| Compound | Case | Method | Remark | Result |
|---|---|---|---|---|
| α-alumina | Os_Al, charge +2, spin 3/2, about C3 symmetry, nucleus: Al with 6 O at 1.80 to 2.07 Å, 2.9 Å from the atom with the most spin, mean of 3 alike | DFT-HSE06 | - | ²⁷Al nuclear quadrupole coupling constant (NQCC) -3.63 MHz; EFG asymmetry parameter η 0.16; spin-up minus spin-down electron count in the atom's Voronoi cell 0.004 electrons; s-projected spin magnetization within the atom's PAW sphere 0.002 electrons; p-orbital spin population in the atom's PAW sphere 0.001 electrons |
| aluminum nitride | Pd_Al, charge -2, spin 1/2, about Cs symmetry, nucleus: Al with 4 N at 1.89 Å, 5.04 Å from the atom with the most spin | DFT-HSE06 | - | ²⁷Al nuclear quadrupole coupling constant (NQCC) 0.13 MHz; spin-up minus spin-down electron count in the atom's Voronoi cell 0.004 electrons; s-projected spin magnetization within the atom's PAW sphere 0.001 electrons; p-orbital spin population in the atom's PAW sphere 0.002 electrons |
| cubic diamond (carbon) | (Al_C–B_C) defect complex, charge -1, spin 1/2, about C3v symmetry, nucleus: Al with 3 C at 1.78 Å and 1 B at 1.86 Å, part of the defect, 1.86 Å from the atom with the most spin | PBEsol on HSE06 geometries | - | ²⁷Al nuclear quadrupole coupling constant (NQCC) 14.3 MHz; spin-up minus spin-down electron count in the atom's Voronoi cell 0.158 electrons |
| ferroelectric orthorhombic hafnium oxide | (Al_Hf–F_O) defect complex, charge +1, spin 1/2, on the O site with 3 Hf at a mean 2.10 Å, about C1 symmetry, nucleus: Al with 5 O at 1.88 to 1.98 Å, part of the defect, 1.89 Å from the atom with the most spin | DFT-HSE06 | a lower, rearranged state exists; the electron may be partly the host's own | ²⁷Al nuclear quadrupole coupling constant (NQCC) 11.1 MHz; EFG asymmetry parameter η 0.11; spin-up minus spin-down electron count in the atom's Voronoi cell -0.012 electrons; s-projected spin magnetization within the atom's PAW sphere -0.004 electrons; p-orbital spin population in the atom's PAW sphere -0.005 electrons; Nd↑ − Nd↓ in the atom's PAW sphere -0.002 electrons |